HSEsol run on tetragonal KNaAl₂Si₂ (P4mm) finished: calculated bandgap energy = 0.00 eV